DFT results

According to DFT-r2SCAN, an O atom (bonded to 1 Ga and 2 Zn at 1.82 to 1.98 Å) in InGaZnO₄ in the amorphous state (defect-free, melt-quenched sample 5) (remark: such values missed their lab check; a learned potential made the glass) has a ¹⁷O quadrupole coupling C_Q (eQV_zz/h) of 5.23 MHz and an asymmetry parameter of the nuclear quadrupole interaction of 0.32.